Calculated properties

Crystal & Symmetry & System & Method & Formation energy [eV] \\
\hline
CdO & Pm-3n & neutral O vacancy, 24-atom cell, Cd-rich & SevenNet-l3i5 (machine-learned potential) & 0.84 \\
monoclinic NaInSeTe & Cc, No. 9 & neutral missing tellurium atom, vs. pure elements, 32 atoms/cell & GGA-PBEsol & 1.23 \\